First-principles data

* Σ3(112) grain boundary in W with O at interstitial site 1: r2SCAN (our DFT code, on a learned potential's structure, mesh ang: 32, spin orbit: True) segregation energy per defect -1.65 eV
* P-doped W Σ3(111) grain boundary (tight substitutional site, 2-fold cell): PET-MAD (a learned potential) segregation energy per defect -2.44 eV, excess volume 0.539 Å
* Mo Σ9(221) grain boundary with a vacancy at the loose site: HSE06 (our DFT code, on a learned potential's structure, mesh ang: 24) segregation energy per defect -0.586 eV, boundary energy 4.07 J/m²
* Σ19(331) grain boundary in rhodium with interstitial sulfur at site 1 and nitrogen replacing the host atom at the spacious site: r2SCAN (VASP, on a learned potential's structure, cutoff ev: 450, mesh ang: 32, semicore: True) segregation energy per defect -0.97 eV
* 3× supercell of a Σ27(115) Cu GB with O_Cu at the large-volume site: r2SCAN (our DFT code, on a learned potential's structure, cutoff ev: 600, mesh ang: 50) segregation energy per defect -0.0800 eV
* Cu Σ5(210) grain boundary with S at both interstitial site 1 and the loose substitutional site: PET-MAD (a learned potential) segregation energy per defect -1.00 eV, excess volume 2.79 Å
* a (10-13) grain boundary in Ru with C in hole 1 and S for its roomy atom: r2SCAN (VASP, on a learned potential's structure, cutoff ev: 450, mesh ang: 32, semicore: True) segregation energy per defect -1.16 eV
* O-doped Rh Σ11(113) GB (interstitial site 1): r2SCAN (VASP, on a learned potential's structure, cutoff ev: 450, grain ang: 14, mesh ang: 32, relaxed ang: 9, semicore: True) segregation energy per defect -1.08 eV, boundary energy -0.94 J/m²
* Mo Σ3(112) GB + O_i (site 2, 3× cell): r2SCAN (VASP, on a learned potential's structure, cutoff ev: 450, grain ang: 14, mesh ang: 32, relaxed ang: 9, semicore: True) segregation energy per defect -1.48 eV, boundary energy 0.0400 J/m²
* Rh Σ7(123) GB + S_i (site 1): r2SCAN (VASP, on a learned potential's structure, cutoff ev: 450, mesh ang: 32, semicore: True) segregation energy per defect -1.73 eV
* a Σ5(210) grain boundary in Ir with P in hole 1: r2SCAN (our DFT code, on a learned potential's structure, mesh ang: 32) segregation energy per defect -2.58 eV
* a Σ11(113) grain boundary in Mo with S in hole 3 and its roomy atom taken out: PET-MAD (a learned potential) segregation energy per defect -0.3 eV, excess volume 1.23 Å
* (10-11) GB in ruthenium decorated with O in void 1, in a supercell 2 times the size of the base cell: r2SCAN (VASP, on a learned potential's structure, cutoff ev: 450, mesh ang: 32, semicore: True) segregation energy per defect -0.84 eV
* a Σ13(134) grain boundary in W with H in hole 2: r2SCAN (our DFT code, on a learned potential's structure, mesh ang: 45) segregation energy per defect -0.95 eV, boundary energy 1.95 J/m²
* Σ11(113) coincidence-site-lattice boundary in iridium hosting nitrogen in interstitial cavity 1 (cell size ×2): r2SCAN (VASP, on a learned potential's structure, cutoff ev: 450, mesh ang: 32) segregation energy per defect 0.39 eV, boundary energy 0.87 J/m²
* F-doped Rh Σ9(221) grain boundary (F replacing Rh at the open site): DFT (r2SCAN) segregation energy per defect -2.13 eV, boundary energy -0.4 J/m², excess volume 0.757 Å
* Ru (10-13) grain boundary with C at interstitial site 1 and substitutional O at the tight site: DFT (r2SCAN) segregation energy per defect -0.95 eV, boundary energy -0.57 J/m², excess volume 0.916 Å, specific resistance 0.634 fΩ m²
* Ru (10-12) GB with V_Ru (loose site): r2SCAN (our DFT code, on a learned potential's structure, mesh ang: 32) segregation energy per defect -0.416 eV, boundary energy 3.305 J/m²
* Co Σ3(111) GB + C_i (site 1, 4× cell): r2SCAN (our DFT code, mesh ang: 32) segregation energy per defect -0.29 eV, boundary energy -0.0600 J/m²
* Cu Σ5(210) GB + C_i (site 1, ×2 cell): r2SCAN (VASP, on a learned potential's structure, coarse mesh) segregation energy per defect -0.9 eV, boundary energy 0.5 J/m²
* a Σ11(113) grain boundary in Rh with P in hole 1: PET-MAD (a learned potential) segregation energy per defect -1.09 eV, boundary energy -1.03 J/m², excess volume 1.01 Å
* a Σ3(111) grain boundary in Mo with C in hole 1, in a 2-fold cell: r2SCAN (VASP, on a learned potential's structure, cutoff ev: 450, mesh ang: 32, semicore: True) segregation energy per defect -2.39 eV
* a Σ5(210) grain boundary in Ir with Si in hole 1: r2SCAN (our DFT code, on a learned potential's structure, mesh ang: 32) segregation energy per defect -1.53 eV
* a Σ13(320) grain boundary in Ir with Cl for its roomy atom: HSE06 (our DFT code, on a learned potential's structure, coarse mesh) segregation energy per defect -3.52 eV